Computed values

[r²SCAN] tetragonal AgBPbO₄ (I4̄): formation energy from the elements = -1.26 eV atom⁻¹
[HISS+SOC] monoclinic Sr₄HfPbO₈ (P2/m): computed lowest direct bandgap = 4.347 eV
[r²SCAN] monoclinic La₄N₂S₂Se (C2/m): computed lowest direct bandgap = 1.732 eV
[MACE-MPA-0 (machine-learned potential)] BaTi2N3 (Immm): mean atomic volume = 13.8 A^3/atom
[r²SCAN] monoclinic CdH₄O₂Br₂ (C2/m), at the lattice parameters of MgH₄O₂Br₂: lowest ω_opt(Γ) (< 0 if imaginary) = -128.8 1/cm, one-third of the trace of the high-frequency dielectric tensor = 2.827, polarization-averaged long-wavelength refractive index = 1.681
[r²SCAN] TaNi (P4/nmm): mean atomic volume = 14.3 A^3/atom
[GGA-PBEsol] face-centered cubic palladium: resistivity ρ at 300 K = 8.0 micro-ohm cm [observed: resistivity = 10.2 μΩ cm (fcc, 298 K)]
[HSE] tetragonal Cd₄Bi₂O (I4/mmm) (remark: without LO-TO splitting): highest Γ-point phonon frequency = 284 1/cm
[AM05] monoclinic CdZn₂SSe₂ (Cm), uniaxial strain ε = +2% along [100]: computed bandgap = 0.90 eV
[GGA-PBEsol] monoclinic SrPtP₂ (P2/m), at the lattice parameters of SrPtAs₂: lowest ω_opt(Γ) (< 0 if imaginary) = 77.51 1/cm
[GGA-PBEsol] monoclinic Zr₂MoCN (C2): Debye temperature Θ_D from the average sound velocity = 564.9 K
[PET-MAD-S 1.6 (machine-learned potential)] rhombohedral In₂B₃P₄As (R3m): c44 = 33.72 GPa, Poisson's ratio ν_H in the Hill approximation = 0.287, empirically estimated Vickers hardness = 7.057 GPa, polycrystalline longitudinal sound velocity = 5.897 km/s, polycrystalline transverse sound velocity = 3.223 km/s, Debye temperature Θ_D from the average sound velocity = 416.1 K
[N12] monoclinic Sc₄SbTe₄ (C2/m), uniaxial strain ∥ [001]: -3%, transverse dimensions constant: mean density of states in a window of roughly ±0.2 eV centred on E_F = 0.313 states/eV per atom, strain energy per atom = 6.386 meV/atom, tension-positive uniaxial stress = -2.562 GPa
[r²SCAN] Cs4BeAs2 (R-3m): m_e* = 0.33 m_0
[HSE] tetragonal SrAg₂P₄ (I4/mmm), at the lattice parameters of SrPd₂P₄: computed bandgap = 0.00 eV
[PET-MAD-S 1.6 (machine-learned potential)] trigonal Al₆P₂As₃Sb (P3m1): Voigt–Reuss–Hill shear modulus = 38.54 GPa, E_Hill = 97.39 GPa, c11 = 122.5 GPa, c12 = 46.76 GPa, c13 = 32.54 GPa, c33 = 149.0 GPa
[HSE] Rb3CuI2 (Immm), +0.5% biaxial strain in the (001) plane: computed lowest direct bandgap = 2.730 eV, strain energy per atom = 0.122 meV/atom, mean in-plane stress (negative in compression) = 0.077 GPa
[GGA-PBEsol] orthorhombic BaZnOTe (Cmcm): reciprocal of the direction-averaged inverse hole effective mass = 0.478 m_0, Voigt–Reuss–Hill shear modulus = 29.05 GPa, E_Hill = 72.55 GPa, Poisson's ratio ν_H in the Hill approximation = 0.249, polycrystalline longitudinal sound velocity = 3.706 km/s
[r²SCAN] cubic YPdP (F4̄3m): mean atomic volume = 20.2 A^3/atom
[r2SCAN+rVV10] orthorhombic YCuAg (Cmcm): mean atomic volume = 19.4 A^3/atom
[SevenNet-l3i5 (machine-learned potential)] rhombohedral Sc₄Cu₃ (R3̄m): bulk elastic modulus = 85 GPa
[r²SCAN] tetragonal CuNi₂Co₃ (P4/mmm), at the lattice parameters of PtNi₂Co₃: mean NN distance = 2.526 Å, mean distance d_avg of the 12 nearest atoms from the Cu site = 2.577 Å
[r²SCAN] hexagonal LaCuAl (P6̄2m): ab-plane electron-phonon resistivity at room temperature = 144.5 micro-ohm cm, phonon-induced electrical resistivity in the c direction at room temperature = 75.00 micro-ohm cm, λ_ep = 0.724, electron mean free path at room temperature = 3.402 nm
[BEEF-vdW] tetragonal CuNiSn₄ (P4/mmm): formation energy from the elements = -0.04 eV atom⁻¹
[BEEF-vdW] Ru2Pt3 (R-3m): mean atomic volume = 15.1 A^3/atom
[PBE0] Li2BaSrAs2 (P-3m1): computed bandgap = 2.21 eV
[GGA-PBEsol] tetragonal Ti₃Mo₂Pd (P4/mmm): formation energy from the elements = -0.31 eV atom⁻¹
[GGA-PBEsol] tetragonal WFe₃Si₂ (P4/mmm): mean density of states in a window of roughly ±0.2 eV centred on E_F = 0.534 states/eV per atom
[HSEsol] hexagonal LaIrZn (P6̄m2), uniaxial strain ε = +1.6% along [11̄00]: mean density of states in a window of roughly ±0.2 eV centred on E_F = 0.406 states/eV per atom, average electron speed at the Fermi level = 4.870 10⁵ m/s, strain energy per atom = -0.490 meV/atom, tension-positive uniaxial stress = -0.753 GPa
[PET-OMat-S (machine-learned potential)] tetragonal SrCa₃Ni₄C₄ (I4̄2m): formation energy from the elements = 0.02 eV atom⁻¹
[GGA-PBEsol] orthorhombic RbSc₂Cl₇ (Cmmm), (001) in-plane biaxial strain of +1.5%: lowest ω_opt(Γ) (< 0 if imaginary) = 40.45 1/cm, one-third of the trace of the high-frequency dielectric tensor = 3.748, polarization-averaged long-wavelength refractive index = 1.936
[r²SCAN] monoclinic Sr₂Ca₄Te₃Se₃ (C2/m): computed bandgap = 2.17 eV